Simulation summary

## CdKNaS4Sn in I-4
DFT-PBEsol results
hole mass (harmonic mean over directions): 0.836 m_e
shear modulus (Hill average): 9.94 GPa
Young's modulus (Hill average): 26.49 GPa
elastic constant C11: 64.53 GPa
elastic constant C12: 27.04 GPa

## Ca2O6SbSc in Fm-3m
DFT-PBEsol results
remark: doubtful
hole mass (harmonic mean over directions): 1.130 m_e

## Ag6CsNa4P4Rb in P2/m
DFT-PBEsol results
hole mass (harmonic mean over directions): 0.213 m_e
energy of mixing from RbNa2Ag3P2 and CsNa2Ag3P2 in the R-3m structure: 0.663 meV/atom

## BeCdP4Si2 in I-4
DFT-r2SCAN results
hole mass (harmonic mean over directions): 0.324 m_e
shear modulus (Hill average): 56.27 GPa
Young's modulus (Hill average): 139.9 GPa
elastic constant C11: 143.6 GPa
elastic constant C12: 60.65 GPa
elastic constant C13: 65.91 GPa

## RaPbTeO6 in P312
GAM results
remark: doubtful
hole mass (harmonic mean over directions): 7.694 m_e

## CdI2-type HfS2, sheet, 2 monolayers
rev-vdW-DF2 results
hole mass (harmonic mean over directions): 0.257 m_e

## H2LiN in C2/c, sheet, 2 monolayers
r2SCAN+D3(BJ) results
hole mass (harmonic mean over directions): 1.033 m_e

## CdI4Pb in C2/m
r2SCAN+D3(BJ) results
hole mass (harmonic mean over directions): 0.981 m_e

## Br6Ge2Pb in C2/m, sheet, 1-layer
rVV10 results
hole mass (harmonic mean over directions): 1.446 m_e

## Pb6S2Se3Te in C2
BEEF-vdW results
remark: doubtful
hole mass (harmonic mean over directions): 0.140 m_e

## Ge2LuO7Y in C2
mBEEF results
hole mass (harmonic mean over directions): 2.265 m_e
energy of mixing from Lu2Ge2O7 and Y2Ge2O7 in the C2/m structure: -3.585 meV/atom

## Zn6Te5S in P31m
DFT-PBEsol results
hole mass (harmonic mean over directions): 0.239 m_e
energy of mixing from ZnTe and ZnS in the P63mc structure: 18.44 meV/atom

## In2Si2TeS5, sheet
DFT-HSE06 results
hole mass (harmonic mean over directions): 0.557 m_e

## CaO6SnTe in P312
DFT-r2SCAN results
hole mass (harmonic mean over directions): 3.552 m_e

## AuRbTe2Zn in Cmme
OFR2 results
hole mass (harmonic mean over directions): 0.603 m_e

## Ba2FO3Y in P4/nmm
TM results
hole mass (harmonic mean over directions): 1.210 m_e

## BiCuSe3Sr in P21/m
r2SCAN+SOC results
remark: doubtful
hole mass (harmonic mean over directions): 1.272 m_e

## ordered Na0.5Li0.5O in P63/mmc
DFT-PBEsol results
hole mass (harmonic mean over directions): 1.411 m_e
shear modulus (Hill average): 40.59 GPa
Young's modulus (Hill average): 100.4 GPa
elastic constant C11: 127.3 GPa
elastic constant C12: 38.29 GPa

## In4SSe2Te in P2/m
r2SCAN+D3(BJ) results
hole mass (harmonic mean over directions): 0.240 m_e

## In3S6Sb in P21/m
DFT-r2SCAN results
hole mass (harmonic mean over directions): 2.787 m_e

## MoN3Y in Pmc21
DFT-r2SCAN results
hole mass (harmonic mean over directions): 1.139 m_e

## GeN8Si2Sn3 in Cm
DFT-PBEsol results
hole mass (harmonic mean over directions): 0.691 m_e
shear modulus (Hill average): 120.6 GPa
Young's modulus (Hill average): 305.0 GPa
highest zone-centre vibration of the computed cell: 862.0 cm⁻¹
energy of mixing from Sn3Ge3N8 and Sn3Si3N8 in the Imm2 structure: 17.02 meV/atom
Poisson's ratio (Hill average): 0.264

## BaPb4TeS4 in Imm2
MS1 results
hole mass (harmonic mean over directions): 0.137 m_e

## Ga2AlP3 in C222
r2SCAN+rVV10 results
hole mass (harmonic mean over directions): 0.272 m_e

## BaO6PtTe in P312
HISS results
remark: doubtful
hole mass (harmonic mean over directions): 5.841 m_e

## S4SnZr in C2/m, sheet, 2 monolayers
DFT (LDA) results
hole mass (harmonic mean over directions): 0.586 m_e

## K2Mg2AsBi in P4mm
HLE17 results
remark: doubtful
hole mass (harmonic mean over directions): 0.617 m_e

## Ga4In2S3Te3 in Cm
r2SCAN+D3(BJ)-ATM results
remark: doubtful
hole mass (harmonic mean over directions): 0.535 m_e

## GaTaO4 in I41md
r2SCAN+D3(BJ)-ATM results
hole mass (harmonic mean over directions): 1.897 m_e

## B8P6SbAs in Amm2
GLLB-SC results
hole mass (harmonic mean over directions): 0.282 m_e

## AuBiCs3Rb2Sb in R3m
BEEF-vdW results
remark: doubtful
hole mass (harmonic mean over directions): 1.117 m_e

## HfRb4Te4 in I-42m
DFT-PBEsol results
remark: doubtful
hole mass (harmonic mean over directions): 3.362 m_e